Calculated properties

C15 V2Ta (Fd-3m, #227), at the r2SCAN equilibrium geometry; HSE06; mean Fermi velocity: 2.51 ×10⁵ m/s
InRh2La2 (P4/mbm, #127), at the r2SCAN equilibrium geometry; PBEsol; mean Fermi velocity: 3.60 ×10⁵ m/s
Rh5Si3 (Pbam, #55), structure optimized with r2SCAN, axes chosen so that b > a > c; r²SCAN+SOC; mean Fermi velocity: 2.89 ×10⁵ m/s
PtSrGe3 (I4mm, #107), at the r2SCAN equilibrium geometry; r²SCAN+SOC; mean Fermi velocity: 7.89 ×10⁵ m/s
PdZrSi (Pnma, #62), structure optimized with r2SCAN, axes chosen so that c > a > b; LAK (remark: its Fermi surface is small, so slight doping could change this greatly); mean Fermi velocity: 3.56 ×10⁵ m/s
RhNbP (Pnma, #62), structure optimized with r2SCAN, axes chosen so that c > a > b; r²SCAN+SOC; mean Fermi velocity: 3.01 ×10⁵ m/s
fluorite-type Ga2Au, at the r2SCAN equilibrium geometry; r²SCAN; mean Fermi velocity: 12.8 ×10⁵ m/s
SnRhY (P-62m, #189), at the r2SCAN equilibrium geometry; HSE06; mean Fermi velocity: 5.59 ×10⁵ m/s
CuMg4La (P-62m, #189), at the r2SCAN equilibrium geometry; r²SCAN+SOC; mean Fermi velocity: 4.17 ×10⁵ m/s
Chevrel-phase Mo6TlS8, at the r2SCAN equilibrium geometry; HSE06; mean Fermi velocity: 1.69 ×10⁵ m/s
PdNiSi (P-62m, #189), at the r2SCAN equilibrium geometry; PBEsol; mean Fermi velocity: 5.29 ×10⁵ m/s
SnAuCu (I4/mmm, #139), at the r2SCAN equilibrium geometry; r²SCAN+SOC; mean Fermi velocity: 11.5 ×10⁵ m/s
MoSi2-type ZnTi2, at the r2SCAN equilibrium geometry; LAK; mean Fermi velocity: 3.57 ×10⁵ m/s
PdHfGe (P2_1/m, #11), structure optimized with r2SCAN, axes chosen so that c > a > b; HSE06; mean Fermi velocity: 3.72 ×10⁵ m/s
MgCuSn (F-43m), r2SCAN structure; r²SCAN+SOC; mean Fermi velocity: 10.8 ×10⁵ m/s
CsCl-type TlCa (Pm-3m, #221), at the r2SCAN equilibrium geometry; r²SCAN+SOC; mean Fermi velocity: 9.46 ×10⁵ m/s
TlNa2 (C222_1, #20), r2SCAN cell and atomic positions, with b > c > a; PBEsol; mean Fermi velocity: 3.22 ×10⁵ m/s
Ru2LuSi2 (I4/mmm, #139), at the r2SCAN equilibrium geometry; r²SCAN; mean Fermi velocity: 5.89 ×10⁵ m/s
Ga3Au6Sr2 (R-3c, #167), at the r2SCAN equilibrium geometry; HSE06; mean Fermi velocity: 7.29 ×10⁵ m/s
Ti5Ge3 (P6_3/mcm, #193), at the r2SCAN equilibrium geometry; LAK; mean Fermi velocity: 2.80 ×10⁵ m/s
Heusler CuNi2Sb, at the r2SCAN equilibrium geometry; r²SCAN (remark: the lattice has imaginary phonons at 295 K in one or more functionals); mean Fermi velocity: 6.93 ×10⁵ m/s
PbCa3 (Pm-3m, #221), at the r2SCAN equilibrium geometry; PBEsol (remark: it has a gap, or nearly one, in some functional, so may be no metal; the lattice has imaginary phonons at 295 K in one or more functionals); mean Fermi velocity: 3.51 ×10⁵ m/s
Pt5Sr (P6/mmm, #191), at the r2SCAN equilibrium geometry; LAK; mean Fermi velocity: 6.06 ×10⁵ m/s
CdHg2 (I4/mmm, #139), at the r2SCAN equilibrium geometry; LAK (remark: the lattice has imaginary phonons at 295 K in one or more functionals); mean Fermi velocity: 14.0 ×10⁵ m/s